Simulation summary

tetragonal Ni-Au-Al compound Ni4AuAl3 (#123), substitutional zinc impurity at the aluminum site (Zn_{Al}) (site 1 of 3), site fraction 1/12
functional: r2SCAN
a-axis lattice constant: 3.884 angstrom
lattice parameter c: 6.502 angstrom
mean distance between the dopant and its 8 nearest neighbours: 2.457 angstrom
relative change in volume per atom: -0.103 %

tetragonal Fe-Zn compound FeZn2 (#139)
functional: r2SCAN
a-axis lattice constant: 2.593 angstrom
lattice parameter c: 11.65 angstrom
volumetric mass density: 7.905 g/cc
mean nearest-neighbour (NN) spacing: 2.593 angstrom
minimum interatomic distance: 2.593 angstrom